DFT results

amorphous HfO2 with 6.7 OH per nm², reaction [C4H4N]* + HfCp(NMe2)3 → NMe2* + [C4H4N]Hf(C5H5)(NMe2)2 (HfCp(NMe2)3 = (cyclopentadienyl)tris(dimethylamido)hafnium) at a full inhibitor layer of pyrrole (bound by pyrrole + OH* → C4H4N* + H2O; 3.3 per nm²), 1.19 nm² cell, gas at 10 Pa by transition-state theory on r2SCAN+rVV10 (remark: not checked against measurements; an unconfirmed saddle; one patch of a glass that a learned potential made; with estimated vibrations) => Arrhenius activation energy of the reaction from the adsorbed state at 250 °C 1.34 eV, log10 A (s⁻¹), reaction from the adsorbed state, 250 °C 9.5, log10[k(250 °C)/s⁻¹] for the adsorbed precursor state reacting -3.4, decadic logarithm of the reverse reaction rate constant, k in s⁻¹, at 250 °C -0.1, log10 of the fraction of impinging molecules that react at 250 °C -13.9
bare (110) face of tungsten, reaction [CH3O3S]* + Mo(CO)6 → [CH3O3S]Mo(CO)5* + CO at a full inhibitor layer of methanesulfonic acid (bound by MeSO3H → CH3SO3* + ½ H2; 6.1 per nm²), supercell area 1.48 nm², p_gas = 10 Pa by transition-state theory on r2SCAN+rVV10 (remark: not checked against measurements; with estimated vibrations) => Arrhenius activation energy of the reaction from the adsorbed state at 250 °C 1.16 eV, log10 A (s⁻¹), reaction from the adsorbed state, 250 °C 10.0, log10[k(250 °C)/s⁻¹] for the adsorbed precursor state reacting -1.1, decadic logarithm of the reverse reaction rate constant, k in s⁻¹, at 250 °C 8.5, log10 of the fraction of impinging molecules that react at 250 °C -15.1
a-Si3N4 with 4.3 NH2/nm² and 4.3 NH/nm², reaction N-H* + SiMe2(nBu)(NMe2) → N-SiMe2(nBu)* + HNMe2 (SiMe2(nBu)(NMe2) = butyl(dimethylamino)dimethylsilane), supercell area 2.33 nm², p_gas = 10 Pa by transition-state theory on ωB97M-V//r2SCAN+rVV10 (remark: r2SCAN+rVV10 missed its lab check on sticking probabilities; its edge-sharing tetrahedra may be unusually reactive; one patch of a glass that a learned potential made; the slab has a lower form) => Arrhenius activation energy of the reaction from the adsorbed state at 250 °C 1.43 eV, log10[k(250 °C)/s⁻¹] for the adsorbed precursor state reacting -2.5, decadic logarithm of the reverse reaction rate constant, k in s⁻¹, at 250 °C -3.8, log10 of the fraction of impinging molecules that react at 250 °C -13.5
methylated a-SiO2 (SiOCH model) with 2.8 Si-CH3 and 1.4 OH per nm², reaction OH* + phenol → OPh* + H2O, supercell area 1.45 nm², p_gas = 10 Pa by transition-state theory on HSE06-D3(BJ)//r2SCAN+rVV10 (remark: r2SCAN+rVV10 missed its lab check on sticking probabilities; one patch of a glass that a learned potential made; the slab may have a lower form; with estimated vibrations) => Arrhenius activation energy of the reaction from the adsorbed state at 250 °C 1.47 eV, log10[k(250 °C)/s⁻¹] for the adsorbed precursor state reacting -2.4, decadic logarithm of the reverse reaction rate constant, k in s⁻¹, at 250 °C 0.9, log10 of the fraction of impinging molecules that react at 250 °C -11.9
bare (111) face of copper, reaction HfCp(NMe2)3 → C11H22HfN3* + H* (by C-H scission; HfCp(NMe2)3 = (cyclopentadienyl)tris(dimethylamido)hafnium) at a full inhibitor layer of pyridine (bound by pyridine → C5H4N* + ½ H2; 4.7 per nm²), less one molecule per cell,, supercell area 1.48 nm², p_gas = 10 Pa by transition-state theory on rev-vdW-DF2//r2SCAN+rVV10 (remark: not checked against measurements; with estimated vibrations) => Arrhenius activation energy of the reaction from the adsorbed state at 250 °C 1.44 eV, log10[k(250 °C)/s⁻¹] for the adsorbed precursor state reacting -1.2, log10 of the fraction of impinging molecules that react at 250 °C -14.4
bare (0001) face of ruthenium, reaction Hf(NEtMe)4 → C12H31HfN4* + H* (by C-H scission; Hf(NEtMe)4 = tetrakis(ethylmethylamido)hafnium) at a full inhibitor layer of ethanol (bound by EtOH → C2H5O* + ½ H2; 5.7 per nm²), less one molecule per cell,, supercell area 1.57 nm², p_gas = 10 Pa by transition-state theory on r2SCAN+rVV10 (remark: not checked against measurements; with estimated vibrations) => Arrhenius activation energy of the reaction from the adsorbed state at 250 °C 0.72 eV, log10 A (s⁻¹), reaction from the adsorbed state, 250 °C 9.7, log10[k(250 °C)/s⁻¹] for the adsorbed precursor state reacting 2.8, decadic logarithm of the reverse reaction rate constant, k in s⁻¹, at 250 °C 4.7, log10 of the fraction of impinging molecules that react at 250 °C -11.1
a-Al2O3 (7.2 OH/nm²), reaction O-H* + SiMe(NMe2)3 → O-SiMe(NMe2)2* + HNMe2 (SiMe(NMe2)3 = tris(dimethylamino)(methyl)silane), supercell area 1.11 nm², p_gas = 10 Pa by transition-state theory on optB88-vdW//r2SCAN+rVV10 (remark: r2SCAN+rVV10 missed its lab check on sticking probabilities; a higher saddle may lie on the way; one patch of a glass that a learned potential made; the slab has a lower form) => Arrhenius activation energy of the reaction from the adsorbed state at 250 °C 0.62 eV, log10[k(250 °C)/s⁻¹] for the adsorbed precursor state reacting 5.7, log10 of the fraction of impinging molecules that react at 250 °C -6.4